Computed values

| compound | symmetry | case | functional | remark | result |
|---|---|---|---|---|---|
| francium lutetium sulfide FrLuS2 | P63/mmc, No. 194 | (11-20) facet, thickness t = 4.0 Å | r²SCAN | - | surface energy 0.34 J/m2 |
| cobalt silicide Co3Si | Cmcm, No. 63 | (010) facet, thickness t = 7.3 Å | HSE | doubtful: it includes the strain energy of another functional's geometry | surface energy 1.00 J/m2 |
| 1T-ZrTe2 | P-3m1 | V substituting for Zr, 1 in 9 | rev-vdW-DF2 | - | substitution energy 2.11 eV |
| (100) ordered Hf0.8Ti0.2C surface | I4/m, No. 87 | thickness t = 10.8 Å | HSE | - | work function 3.91 eV |